Simulation summary

At the DFT (PBEsol) level, lithium barium sulfide (Li₂BaS₂) (P3̄m1, no. 164) shows an energy of formation of -1.6 eV per atom.

At the DFT-LDA level, tin oxide (SnO₂) (Cc, no. 9) (remark: doubtful: it includes the strain energy of another functional's geometry) shows an energy of formation of -1.5 eV per atom. Experimentally, SnO2 (P42/mnm) has a formation enthalpy of -138.1 kcal/mol, or -1.996 eV/atom (291 K).

At the r2SCAN+SOC level, ScZrIr2 (Cmmm) (remark: doubtful: it includes the strain energy of another functional's geometry) shows an energy of formation of -1.0 eV per atom.

At the PET-MAD-S 1.6 (machine-learned potential) level, Cd3GeN (Pm-3m) shows an energy of formation of 0.5 eV per atom.